Calculated properties

1. trigonal Mn₂TiO₆ (P3̄1m): DFT-HSE06 calculated band gap 2.97 eV
2. Fe4Ni15Ge (P4/mmm): DFT-r2SCAN bulk modulus 210 GPa